Formula, Symmetry, Functional, Mean distance from Rh to its 12 nearest neighbours [Å]
Cu9SnRh2, Immm, r2SCAN, 2.599